Computed values

transition-state theory on rev-vdW-DF2//r2SCAN+rVV10 predicts that the reaction HfI4 → HfI3* + I* at a full inhibitor layer of (dimethylamino)trimethylsilane (bound by SiMe3(NMe2) → SiC5H14N* + ½ H2; 1.9 per nm²) on Ru (0001), bare (1.57 nm² cell, gas at 10 Pa) (remark: not checked against measurements; from a constrained structure, not a true saddle; the inhibitors move aside, over an unknown barrier; the top may be a constrained point on the way into the layer; with estimated vibrations) has a log10 k_fwd (k_fwd in s⁻¹, adsorbed reactant) at 250 °C of 12.6 and a log10 of the reactive uptake coefficient at 250 °C of -2.6.

transition-state theory on HSE06-D3(BJ)//r2SCAN+rVV10 predicts that the reaction N-H* + Hf(OiPr)4 → N-Hf(OiPr)3* + iPrOH (Hf(OiPr)4 = tetraisopropoxohafnium) on (0001) surface of β-Si3N4 with 6.0 OH and 6.0 NH groups per square nanometre (1.50 nm² cell, gas at 10 Pa) (remark: r2SCAN+rVV10 missed its lab check on sticking probabilities; a lower path may exist; the slab has a lower form; with estimated vibrations) has a log10 k_fwd (k_fwd in s⁻¹, adsorbed reactant) at 250 °C of 2.0.